## ScCu2Zn (space group Fm-3m, cubic)
DFT-r2SCAN results
mean Bader basin volume (Sc): 10.4 Å³
mean Bader basin volume (Cu): 16.1 Å³
mean Bader basin volume (Zn): 15.0 Å³